First-principles data

Task: estimate the r2SCAN meta-GGA result for Hf at the Σ13 (510)[001] symmetric tilt grain boundary in bcc Mo (Mo-site substitution at the site of greatest compression, GB area per solute 0.76 nm²) (remark: this method missed its lab check).
Answer: segregation energy from a substitutional site in bulk Mo (negative if bound) 0.47 eV